First-principles data

Compound; Symmetry; Case; Theory; Remark; Substitutional energy [eV]
La5Co2Te; Fmmm; Se at the Te position, 1 out of 4; GGA-PBEsol; -; -0.45
UPt2Sn; P63/mmc; Ga substituting for Sn, 1 in 8; r²SCAN; doubtful; 0.04